Calculated properties

derived from diffusion Monte Carlo on cohesion (with LDA's fixed nodes) and from the RPA on formation and cohesion (on r2SCAN's orbitals) gives NiAs-type MgTe [P63/mmc] a RPA underbinding in the cohesive energy of 0.15 eV/atom.